First-principles data

crystal  symmetry  system  functional  result
tetragonal spinel lithium zinc niobate  -  calculated at 300 K  DFT-r2SCAN  κ_ph 5.1 W/(m K); k_L (no isotope scattering) 5.1 W/(m K); lattice thermal conductivity at a crystallite size of 100 nm 3.1 W/(m K); lattice heat diffusivity 1.8 mm²/s; isochoric volumetric heat capacity 2.87 MJ/(m³ K); heat-capacity-weighted anharmonic phonon linewidth as a percentage of frequency 3.5
VP2O7  #4  P 2p3/2 core level  r2SCAN+U  core-level binding energy referenced to the VBM 133.71 eV
Tl3SbS3  #160  -  HSE06 + spin-orbit coupling  conductivity-to-relaxation-time ratio (undoped, a direction, 900 K) 0.00048 ×10¹⁸ per Ω m s; σ_cc/τ at zero doping and T = 900 K 0.00080 ×10¹⁸ per Ω m s
Bi2CuScS5  #36  -  DFT-r2SCAN  shortest Cu–S bond length 2.27 angstrom; shortest Sc–S bond length 2.56 angstrom; shortest Bi–S bond length 2.59 angstrom
zincblende magnesium selenide  -  holes  HSE06 + spin-orbit coupling  Seebeck coefficient (1e+18 cm⁻³ doping, 600 K) 701 μV/K; Seebeck coefficient (1e+19 cm⁻³ doping, 600 K) 504 μV/K; Seebeck coefficient (1e+20 cm⁻³ doping, 600 K) 309 μV/K; Seebeck coefficient (1e+21 cm⁻³ doping, 600 K) 143 μV/K
Na2Ga2GeSe6  Fdd2  -  r2SCAN and r2SCAN+rVV10  ε_∞ 5.21; lattice contribution to the static dielectric constant 3.85; refractive index (RI) 2.28; birefringence 0.129; reflectance R (hν < E_g) 0.153; α_el 40.9 Å³ per formula unit
C14H16N14Zn  C2/m  electrons  r2SCAN + spin-orbit coupling  peak relaxation-time-normalized power factor at 300 K 5.5 ×10¹⁰ W/(m K² s); peak relaxation-time-normalized power factor at 600 K 9.2 ×10¹⁰ W/(m K² s); peak relaxation-time-normalized power factor at 900 K 10 ×10¹⁰ W/(m K² s)
CaTi2O5  Pmmn  -  DFT-r2SCAN  energy above the convex hull 24 meV per atom; cohesive energy (E_coh) 6.59 eV per atom; density ρ 3.49 g/cm³